HSE06 gives a lanthanum–chlorine defect pair (La_{Zr}–Cl_{O}) in baddeleyite (ZrO2) (charge +1, spin 1/2, on the O site with 3 Zr at a mean 2.09 Å, about C1 symmetry, nucleus: Zr with 7 O at 2.06 to 2.26 Å, 2.26 Å from the atom with the most spin) (remark: this charge is never the stable one; the isotropic part is numerically unsure by about 3 MHz; the isotropic part lacks core polarization) a ⁹¹Zr isotropic hyperfine coupling constant of 6.99 MHz.
HSE06 predicts that a tungsten–nitrogen defect pair (W_{Hf}–N_{O}) in ordered Hf0.5Zr0.5O2 (Pc) (polar orthorhombic phase, Hf and Zr in alternate (001) planes, charge -1, spin 1, on the O site with 2 Hf and 2 Zr at a mean 2.19 Å, about C1 symmetry, nucleus: Zr with 7 O at 2.04 to 2.25 Å, 3.44 Å from the atom with the most spin) (remark: hardly checked against measurements for such a metal; the isotropic part is numerically unsure by about 3 MHz; the isotropic part lacks core polarization) has a ⁹¹Zr isotropic hyperfine coupling constant of -6.16 MHz.